Task: estimate the r²SCAN result for monoclinic Mg3Zn4O7 (Cm, monoclinic) (Cm configuration, 52% heteroatomic pairs).
Answer: ΔHf -2.19 eV atom⁻¹

Q: What does PET-OMat-S (machine-learned potential) give for rhombohedral Ti3FeSi4 (R3, rhombohedral)?
A: The ΔHf is -0.48 eV atom⁻¹.

Q: What does GGA-PBE give for trigonal Ta4CN (P312, trigonal) (remark: doubtful: it includes the strain energy of another functional's geometry)?
A: The ΔHf is -0.85 eV atom⁻¹.

Task: estimate the GGA-PBEsol result for tetragonal FePtNi6 (P4/mmm, tetragonal).
Answer: ΔHf -0.06 eV atom⁻¹

Q: What does GGA-PBEsol give for trigonal Ge3S2Se (P-3m1, trigonal)?
A: The ΔHf is -0.26 eV atom⁻¹.

Q: What does GGA-PBEsol give for orthorhombic TaW2Ti (Pmmm, orthorhombic)?
A: The ΔHf is -0.02 eV atom⁻¹.

Task: estimate the DFT-LDA result for orthorhombic YGa4N5 (Immm, orthorhombic) (remark: doubtful: it includes the strain energy of another functional's geometry).
Answer: ΔHf -0.59 eV atom⁻¹

Task: estimate the MACE-MPA-0+D3(BJ) (machine-learned potential) result for tetragonal ordered Ba0.5Ca0.5TiO3 (I4mm, tetragonal) (remark: doubtful: it relaxed to a cell whose proportions differ from the given one's by over 8%).
Answer: ΔHf -3.31 eV atom⁻¹

Task: estimate the PET-OMAD-S (machine-learned potential) result for trigonal ordered CdS0.5Se0.5 (P3m1, trigonal).
Answer: ΔHf -0.59 eV atom⁻¹

Task: estimate the SevenNet-0 (machine-learned potential) result for hexagonal ScBN2 (P-6m2, hexagonal) (remark: doubtful: it includes the strain energy of another functional's geometry).
Answer: ΔHf -0.10 eV atom⁻¹

Q: What does GGA-PBE give for monoclinic In2Sn5 (C2/m, monoclinic)?
A: The ΔHf is 0.04 eV atom⁻¹.

Task: estimate the GGA-PBEsol result for hexagonal ordered YIn0.5Ga0.5S3 (P-6m2, hexagonal).
Answer: ΔHf -1.29 eV atom⁻¹